First-principles data

* Sn2BeMgP4 (#82): phonons at Γ and the response to a field (r2SCAN+rVV10) zero-frequency dielectric constant ε(0) given to AMSET 11.4, effective energy of the polar optical phonons 43 meV
* MoInO4 (#65): Boltzmann equation in r2SCAN+U wave-like tunneling fraction of the lattice thermal conductivity at 300 K from the Boltzmann transport equation with r2SCAN+U 2.46 %, r2SCAN+U BTE mode-averaged phonon linewidth normalized by frequency at 300 K 2.34 %
* AlSb (F-43m): HSE theoretical minimum vertical gap between the valence and conduction bands 2.24 eV, theoretical band gap including spin-orbit coupling 1.55 eV; vs experiment: smallest direct gap 2.22 eV (300 K), band gap 1.65 eV (300 K)
* hexagonal FeInO3 (P63/mmc): HSE theoretical bandgap 3.10 eV
* ordered Sc0.5Al0.5N (#26), temperature: 300, grain: 1: HSE BTE-calculated κ_latt in the direction of easiest heat flow at 300 K (DFT-HSE06) 61.42 W m-1 K-1, average lattice thermal conductivity without isotope scattering at 300 K from the Boltzmann transport equation using HSE06 53.40 W m-1 K-1, proportion of heat-carrying phonon scattering due to 4-phonon interactions at 300 K (Peierls-Boltzmann equation, HSE06 hybrid functional) 3.3 %, mean free path above which phonons carry half of the heat at 300 K (Boltzmann transport, HSE06) 79.3 nm, a-axis lattice thermal conductivity at 300 K (BTE, HSE06) 61.42 W m-1 K-1, lattice thermal conductivity κ_b at 300 K from HSE06 BTE calculations 40.27 W m-1 K-1
* chalcopyrite copper gallium ditelluride: Slack's formula on r2SCAN+rVV10's elastic constants κ_L (Slack, 300 K) 3.5 W m-1 K-1; vs experiment: thermal conductivity 0.064 W/(cm K), or 6.4 W/(m K) (chalcopyrite)
* FeMnNiS4 (#74): r²SCAN attenuation length at a wavelength of 30.4 nm from time-dependent DFT 52.3 nm, attenuation length at a wavelength of 58.4 nm from time-dependent DFT 11.4 nm, reflectance at a wavelength of 30.4 nm from time-dependent density functional theory 0.30 %, reflectance at a wavelength of 58.4 nm from time-dependent density functional theory 16.9 %
* ZnPt3Sr2Si4 (#115): r2SCAN+rVV10 bulk modulus K 121 GPa